Simulation summary

Compound & Symmetry & Case & Theory & Defect formation energy [eV] \\
\hline
Zr2Br3Cl3 & P-62m & neutral Zr vacancy, 24-atom cell, from the pure elements & PET-OMat-S+D3(BJ) (machine-learned potential) & 1.23 \\